{"formula": "tetragonal Y2Cu4As5", "sg": "I4/mmm", "case": "uniaxial strain ε = +1.6% along [110]", "xc": "PBEsol", "N(E) within ~0.4 eV of EF [states/eV per atom]": 0.303, "E(ε) − E(0) [meV per atom]": 1.700, "axial stress under uniaxial loading (tensile positive) [GPa]": 1.827}